Calculated properties

PbS₂ (space group Pnnm, no. 58), same cell size and shape as PbSe₂
functional: TASK
theoretical lowest direct bandgap: 1.736 eV

Na₂CdSiSe₄ (space group I4̄2m, no. 121)
functional: HSEsol
theoretical lowest direct bandgap: 2.932 eV